Simulation summary

Mn₃Cu (Pmmn), -0.75% uniaxial deformation along [001] by r²SCAN (remark: doubtful) → net moment 0.76 μB per atom
Au₃Cu₂ (R-3m) by EAM (force field) → shear modulus (Hill average) 33.94 GPa, Young's modulus (Hill average) 94.72 GPa, elastic constant C11 215.3 GPa, elastic constant C12 132.8 GPa, elastic constant C13 113.7 GPa, elastic constant C33 209.5 GPa
ZrNiGa (P-62m) by GGA-PBEsol → density of states within about 0.2 eV of the Fermi level 0.424 states/eV per atom
AlB₂N₂P (P3m1) by PET-MAD-S 1.6 (machine-learned potential) → elastic constant C44 141.6 GPa, Poisson's ratio (Hill average) 0.230, Vickers hardness (empirical estimate) 21.13 GPa, longitudinal speed of sound in a polycrystal 11.20 km/s, transverse speed of sound in a polycrystal 6.630 km/s, elastic Debye temperature 1038 K
AlGa₃TeSeS₂ (P1), ordered, space group P1, 0% unlike pairs by MACE-MPA-0+D3(BJ) (machine-learned potential) → energy relative to the Cm order 30.81 meV/atom
NiCo₃Ge₃Si (R3) by optPBE-vdW → density of states within about 0.2 eV of the Fermi level 0.432 states/eV per atom
titanium nitride (P-6m2), fixed MoN cell by WC → density of states within about 0.2 eV of the Fermi level 0.604 states/eV per atom, mean Fermi velocity 2.774 10⁵ m/s, spin polarisation near the Fermi level 36.63 %, largest spin moment on one atom 0.443 μB
Ga₂CO (R-3m), fixed Al₂CO cell by r²SCAN → mean distance to the nearest neighbour 1.951 Å, mean distance from the Ga site to its first shell of neighbours 2.021 Å
MoPt₃ (Pm-3m), +0.75% (001) biaxial strain by MEAM (force field) → energy relative to the unstrained cell 1.003 meV/atom, mean in-plane stress, positive in tension 1.408 GPa
In₈Pb₂AsP₃ (Pm) by GGA-PBEsol (remark: without LO-TO splitting) → top optical phonon 260 cm⁻¹
AgZnSeH (R-3m), fixed NaZnSeH cell by M06 → computed band gap 2.83 eV
Ba₂CdSb₂ (Cmc2₁) by mTASK → computed smallest direct gap 1.476 eV
Y₂Co₈SiGe (Immm) by r²SCAN → density of states within about 0.4 eV of the Fermi level 0.937 states/eV per atom, spin polarisation near the Fermi level -52.83 %, largest spin moment on one atom 1.797 μB
Ni₈Zn (I4/mmm), +1% uniaxial deformation along [110] by GGA-PBEsol → mean transverse strain -0.369 %
Cu2CaGeTe4 (I-4) by MACE-MPA-0+D3(BJ) (machine-learned potential) → elastic constant C11 46.63 GPa, elastic constant C12 40.34 GPa, elastic constant C13 41.15 GPa, elastic constant C33 46.18 GPa, elastic constant C44 -13.65 GPa
Rb₂MgHgF₆ (Fm-3m) by PET-MAD-S 1.6 (machine-learned potential) → shear modulus (Hill average) 23.76 GPa, Young's modulus (Hill average) 63.67 GPa, elastic constant C11 104.8 GPa, elastic constant C12 47.05 GPa, elastic constant C44 20.86 GPa, Poisson's ratio (Hill average) 0.340